PBEsol gives the (111) surface plane of cobalt (Co) in Fd-3m (13.2 Å film) an average DOS within approximately ±0.2 eV of the Fermi level of 1.156 states/eV per atom, a spin polarisation in the vicinity of the Fermi level of -66.69 % and a maximum spin magnetic moment on a single atom of 1.842 μB.

WC gives the (110) surface of V in Im-3m (8.5 Å film) an average DOS within approximately ±0.2 eV of the Fermi level of 1.632 states/eV per atom.

PBE predicts that the (001) surface plane of Zr2Ag in I4/mmm (11.9 Å film) has an average DOS within approximately ±0.2 eV of the Fermi level of 1.289 states/eV per atom.

vdW-DF-cx predicts that a sheet of Pt2SSe2Te in P3m1 (2 layers) has an average DOS within approximately ±0.2 eV of the Fermi level of 0.252 states/eV per atom.